Simulation summary

CsNa2Be6(BO3)5 (space group C2), at 300 K by r2SCAN → ω at 50% κ_ph accumulation 340 1/cm, ω at 90% κ_ph accumulation 597 1/cm
Y₄Co₃Ga₁₆ (space group #123) by r2SCAN → intrinsic resistivity at 300 K 26.0 μΩ-cm
scheelite-type rubidium perrhenate, free carriers (electrons) by HSE06 + spin-orbit coupling → thermoelectric power (TEP) at room temperature with doping of 1e+18 per cubic centimetre -625 μV/K, thermoelectric power (TEP) at room temperature with doping of 1e+19 per cubic centimetre -427 μV/K, thermoelectric power (TEP) at room temperature with doping of 1e+20 per cubic centimetre -235 μV/K, thermoelectric power (TEP) at room temperature with doping of 1e+21 per cubic centimetre -87 μV/K
Nd3TaO7 (space group C2221) by r2SCAN → highest LO frequency of the IR-active modes 843 1/cm
ZnIn2SeS3 (space group P1), at 300 K by r2SCAN+rVV10 → κ_L ∥ a (within one 100 nm grain) 3.1 W/mK, lattice thermal conductivity κ_L of an individual 100 nm crystallite along the b axis 3.0 W/mK, κ_L along c in a single 100 nm grain 3.5 W/mK
MgHg2CdS4 (space group I-42m), holes by HSE06 + spin-orbit coupling → max. power factor/τ (Seebeck magnitude ≥ 100 μV/K, T = 300 K) 15 ×10¹⁰ W/(m K² s)
TlCuThSe₃ (space group #63) by r2SCAN+rVV10 (remark: without LO-TO splitting) → maximum zone-center phonon frequency (no LO-TO splitting) 210 1/cm
FeRuO₄ (space group #14) by r2SCAN+U (remark: without LO-TO splitting) → maximum zone-center phonon frequency (no LO-TO splitting) 757 1/cm
CaAsP (space group #5) by r2SCAN → powder d_eff 60.3 pm/V, maximum second-order NLO coefficient d for co-polarized fundamental and SH waves 108 pm/V, Miller coefficient 0.046 pm/V
Tb₃NS₃ (space group #62) by r2SCAN → average phonon frequency of the Tb atoms 117 1/cm, average phonon frequency of the N atoms 485 1/cm, average phonon frequency of the S atoms 229 1/cm
praseodymium scandate (PrScO₃) (space group #62), at a temperature of 600 K by r2SCAN → ω at 50% κ_ph accumulation (100 nm grains) 70 1/cm, ω at 90% κ_ph accumulation (100 nm grains) 291 1/cm
Al(SO4)F (space group C2/c), holes by HSE06 + spin-orbit coupling → thermoelectric power (TEP) at 900 K with doping of 1e+18 per cubic centimetre 822 μV/K, thermoelectric power (TEP) at 900 K with doping of 1e+19 per cubic centimetre 624 μV/K, thermoelectric power (TEP) at 900 K with doping of 1e+20 per cubic centimetre 426 μV/K, thermoelectric power (TEP) at 900 K with doping of 1e+21 per cubic centimetre 230 μV/K
silicon dioxide (SiO₂) (space group #72) by HSE06 → electronic dielectric constant 2.30, optical refractive index 1.52, optical anisotropy Δn 0.010, optical reflectivity at photon energies below E_g 0.042, electronic polarisability 2.81 Å³ per formula unit; vs measured: SiO2 (amorphous, fused quartz): refractive index = 1.46 (visible); SiO2 (phase not stated): electronic permittivity = 2.3 (square of refractive index); SiO2 (quartz (amethyst), P3121): size of the birefringence = 0.009 (single crystal)
K₂CuNbSe₄ (space group #70) by r2SCAN + spin-orbit coupling → number density of carriers of each sign without doping at 900 K 6.4e+15 cm⁻³
RbSr₄(BO₃)₃ (space group #40), free carriers (electrons) by r2SCAN + spin-orbit coupling → thermoelectric power (TEP) at room temperature with doping of 1e+18 per cubic centimetre -400 μV/K, thermoelectric power (TEP) at room temperature with doping of 1e+19 per cubic centimetre -210 μV/K, thermoelectric power (TEP) at room temperature with doping of 1e+20 per cubic centimetre -66 μV/K
SmTiO₃Cl (space group #12) by r2SCAN → vibrational contribution to the free energy at 50 K 59 meV/atom, vibrational contribution to the free energy at 100 K 56 meV/atom, vibrational contribution to the free energy at 200 K 45 meV/atom, vibrational contribution to the free energy at 298 K 25 meV/atom, vibrational contribution to the free energy at 600 K -72 meV/atom, vibrational contribution to the free energy at 1000 K -258 meV/atom
4H-silicon carbide, free carriers (electrons) by PBEsol on HSE06 bands (remark: The power factor isn't converged with the carriers' mesh of wavevectors) → a-axis drift mobility (300 K) 1300 cm²/Vs, drift mobility μ_c along c at room temperature 1400 cm²/Vs
LaTiTaO₆ (space group #5), free carriers (electrons) by HSE06 + spin-orbit coupling (remark: The electrons are so heavy that they may hop rather than move in bands, which the calculation assumes) → thermoelectric power (TEP) at 900 K with doping of 1e+18 per cubic centimetre -836 μV/K, thermoelectric power (TEP) at 900 K with doping of 1e+19 per cubic centimetre -638 μV/K, thermoelectric power (TEP) at 900 K with doping of 1e+20 per cubic centimetre -439 μV/K, thermoelectric power (TEP) at 900 K with doping of 1e+21 per cubic centimetre -242 μV/K
RbPd₂F₅ (space group #74) by r2SCAN → rms displacement of F along the a axis at 298 K 0.155 Å, square root of the b-axis mean-square displacement of F at 298 K 0.144 Å, root-mean-square displacement of fluorine along the c axis at 298 K 0.157 Å
TaGe2 (space group P6222) by r2SCAN → ħω_max 32 meV
aluminum tetraoxycarbide (Al₄CO₄) (space group #36), at a temperature of 600 K by r2SCAN → cubic force at classical thermal amplitudes (% of harmonic) 19, four-phonon percentage of the total scattering rate of heat-carrying phonons 7, percentage contribution of tunneling to thermal conductivity 3
MgInF₅ (space group #15) by r2SCAN → vibrational contribution to the free energy at 50 K 53 meV/atom, vibrational contribution to the free energy at 100 K 51 meV/atom, vibrational contribution to the free energy at 200 K 39 meV/atom, vibrational contribution to the free energy at 298 K 18 meV/atom, vibrational contribution to the free energy at 600 K -83 meV/atom, vibrational contribution to the free energy at 1000 K -275 meV/atom
half-Heusler VCoSn (space group #216) by r2SCAN (remark: signs depend on the cell's orientation) → piezoelectric constant d14 -56.5 pC/N
epsilon-gallium(II) telluride by r2SCAN and r2SCAN+rVV10 (remark: signs depend on the cell's orientation) → electronic contribution to the Pockels coefficient r22 2.52 pm/V